{"formula": "CaTiO3", "sg": "Cmcm, #63", "case": "hole transport", "xc": "HSE06 + SOC", "Seebeck coefficient α for a doping density of 1e+18/cm³ at 300 K [μV K⁻¹]": 631, "Seebeck coefficient α for a doping density of 1e+19/cm³ at 300 K [μV K⁻¹]": 433, "Seebeck coefficient α for a doping density of 1e+20/cm³ at 300 K [μV K⁻¹]": 238, "Seebeck coefficient α for a doping density of 1e+21/cm³ at 300 K [μV K⁻¹]": 80}
{"formula": "Bi2(SO4)3", "sg": "C2/c, #15", "case": "hole transport", "xc": "HSE06 + SOC", "Seebeck coefficient α for a doping density of 1e+18/cm³ at 300 K [μV K⁻¹]": 735, "Seebeck coefficient α for a doping density of 1e+19/cm³ at 300 K [μV K⁻¹]": 536, "Seebeck coefficient α for a doping density of 1e+20/cm³ at 300 K [μV K⁻¹]": 339, "Seebeck coefficient α for a doping density of 1e+21/cm³ at 300 K [μV K⁻¹]": 143}
{"formula": "HgZn2S3", "sg": "Fdd2, #43", "case": "hole transport", "xc": "HSE06 + SOC", "Seebeck coefficient α for a doping density of 1e+18/cm³ at 300 K [μV K⁻¹]": 555, "Seebeck coefficient α for a doping density of 1e+19/cm³ at 300 K [μV K⁻¹]": 360, "Seebeck coefficient α for a doping density of 1e+20/cm³ at 300 K [μV K⁻¹]": 186, "Seebeck coefficient α for a doping density of 1e+21/cm³ at 300 K [μV K⁻¹]": 59}
{"formula": "In2SeS", "sg": "P3m1, #156", "case": "hole transport", "xc": "HSE06 + SOC", "Seebeck coefficient α for a doping density of 1e+18/cm³ at 300 K [μV K⁻¹]": 483, "Seebeck coefficient α for a doping density of 1e+19/cm³ at 300 K [μV K⁻¹]": 289, "Seebeck coefficient α for a doping density of 1e+20/cm³ at 300 K [μV K⁻¹]": 122, "Seebeck coefficient α for a doping density of 1e+21/cm³ at 300 K [μV K⁻¹]": 32}